SiH3OC(CH3)(CHC(CH3)(O))* → SiH2OC(CH3)(CHC(CH3)(O))* + H* on Mo(110); harmonic transition-state theory on optB88-vdW//rev-vdW-DF2 (remark: the same calculation in rev-vdW-DF2 missed its lab check on barriers; it probably has a faster way to split); common logarithm of the rate constant of the back reaction in s⁻¹ per site, at 300 °C and unit coverages: 9.4; base-10 logarithm of the reactive sticking coefficient at 300 °C: 0.0
SiBr3CH3* → SiBr2CH3* + Br* on the Si-terminated tetragonal MoSi2(112) surface; harmonic transition-state theory on RPBE//rev-vdW-DF2; common logarithm of the rate constant of the back reaction in s⁻¹ per site, at 300 °C and unit coverages: -6.4; base-10 logarithm of the reactive sticking coefficient at 300 °C: -14.0
the reaction Ru(PF2)2(PF3)* → Ru(PF2)2* + PF3* on Ru(0001); harmonic transition-state theory on r²SCAN+rVV10//rev-vdW-DF2 (remark: the same calculation in rev-vdW-DF2 missed its lab check on barriers); common logarithm of the rate constant of the back reaction in s⁻¹ per site, at 300 °C and unit coverages: 9.3
decomposition of adsorbed SiH2Cl2 to adsorbed SiH2Cl and adsorbed Cl on silicon-terminated C54 TiSi2(111) with 8.8 preadsorbed bromine atoms per square nanometer, slab cell with a surface area of 1.36 nm²; harmonic transition-state theory on r²SCAN+rVV10//rev-vdW-DF2 (remark: the same calculation in rev-vdW-DF2 missed its lab check on clean surfaces' barriers; the surface itself rearranges; an adsorbed state may be short-lived; the layer has a lower arrangement that the search missed; counts from the reactant's rearranged layer; the top may be too high, as its layer is in a higher form than the reactant's; the search may have missed a lower arrangement of the layer; may include a further rebuilding of the surface; the layer is metastable; only an estimate, as no saddle converged); common logarithm of the rate constant of the back reaction in s⁻¹ per site, at 300 °C and unit coverages: -8.6
reaction Mo(N(CH3)2)4* → Mo(N(CH3)2)3* + N(CH3)2* on Mo/N-terminated β-Mo2N(001); harmonic transition-state theory on r²SCAN+rVV10//rev-vdW-DF2 (remark: the same calculation in rev-vdW-DF2 missed its lab check on barriers); common logarithm of the rate constant of the back reaction in s⁻¹ per site, at 300 °C and unit coverages: 1.5; base-10 logarithm of the reactive sticking coefficient at 300 °C: 0.0
elementary step RhCl3* + Al* → RhCl2* + AlCl* on Rh(111); harmonic transition-state theory on RPBE//rev-vdW-DF2 (remark: a lower minimum than the products' lies just after the saddle; no saddle, as the path falls straight to the products); common logarithm of the rate constant of the back reaction in s⁻¹ per site, at 300 °C and unit coverages: 1.7